marcasite FeTe2 (010) (12.5 Å thick) was studied in DFT (LDA) (remark: doubtful), where its work function equals 4.99 eV.
The (110) surface of zinc-blende GaP (F-43m) (17.3 Å film) was studied in rSCAN (remark: doubtful: it includes the strain energy of another functional's geometry), where its surface energy equals 0.91 J/m². As measured, it has a surface energy of 1.9 J/m² (zinc-blende, (110) face).
Within WC, the neutral point defect v_S in a sheet of NbS2 (cell size N_atoms = 36) (remark: doubtful) is found to have a density of states within about 0.4 eV of the Fermi level of 0.549 states/eV per atom.
The neutral point defect v_Se (site 1 of 3) in GaIn3TeSe3 (P3m1, no. 156) (32-atom simulation cell, with respect to the elemental phases) was studied in SevenNet-l3i5+D3(BJ) (machine-learned potential), where its formation energy equals 1.93 eV.